Simulation summary

a CoIn3/Si(110) Schottky contact was studied in r2SCAN with HSE06 band edges (remark: this method failed its lab check), where its n-type Schottky barrier height equals 0.63 eV and its p-type Schottky barrier height equals 0.48 eV.
Within r2SCAN+rVV10, BaSrTi2O6(100) [I4mm] [perovskite (110)] on top of YScO3(100) [Pnma] is found to have an interface separation energy of 2.87 J/m2, a shortest interatomic distance across the interface of 1.90 Å and an interfacial dipole energy of 0.22 eV.
Within r2SCAN, a film of amorphous GaScO3 on InAs (remark: a learned potential made the glass; this method failed its lab check) is found to have a dielectric film density of 4.234 g/cm^3 and an electronic dielectric constant of the gate insulator of 3.668.
a Ta2O5(100) [C2/c]/BaNiO3(10-10) [P63/mmc] stack was studied in r2SCAN+rVV10 with HSE06 band edges, where its valence band discontinuity ΔEv (positive if higher in Ta2O5) equals -0.64 eV and its conduction band discontinuity ΔEc (positive if higher in Ta2O5) equals 0.84 eV.